CuCrS2 (R3m): calculated and measured properties

Néel temperature. In the lab it is 39 K. Calculations give 56 K with DFT (r2SCAN).